Calculated properties

orthorhombic TiV$_2$O$_6$ in Pmn2$_1$ was studied in r²SCAN+U, where its lead of parallel spins over the best other order equals 7 meV per magnetic atom.